Computed values

[r2SCAN+rVV10] 3R-MoS2 (R3m), Pd(Mo): Bader charge of the Pd atom (defect charge -1) = 0.36 e
[r2SCAN+rVV10] cubic Mg3CdTe4 (P-43m), Pd(Cd), alloy with ordered site occupancies: Bader charge of the Pd atom (defect charge -1) = -0.07 e, Bader charge of the Pd atom (defect charge -2) = -0.30 e
[r²SCAN] C-type Sc2O3, Pd(i): Bader charge of the Pd atom (defect charge +4) = 1.26 e, Bader charge of the Pd atom (defect charge +3) = 1.01 e, Bader charge of the Pd atom (defect charge +2) = 0.78 e, Bader charge of the Pd atom (defect charge +1) = 0.50 e, Bader charge of the Pd atom (defect charge 0) = 0.07 e
[r²SCAN] rhombohedral LiNbO3 (R3c), Pd(Nb): Bader charge of the Pd atom (defect charge -5) = 0.76 e